Calculated properties

rhombohedral Cd2HgZnS4 (cadmium mercury zinc sulfide) (R3m) by DFT-r2SCAN → lowest optical phonon at the zone centre (negative if imaginary) 24.70 cm⁻¹
monoclinic Bi2Se3 (bismuth selenide) (P21/m) by HISS → calculated smallest direct gap 1.655 eV; vs observed: Bi2Se3 (tetradymite type, R-3m): band gap = 0.28 eV
cubic LiLaPtSn intermetallic (F-43m) by DFT-r2SCAN → hole mass (harmonic mean over directions) 0.223 m_e
Cs2AgBiBr6 (Fm-3m), at 2 GPa by MACE-MPA-0 (machine-learned potential) → volume 35.3 Å³ per atom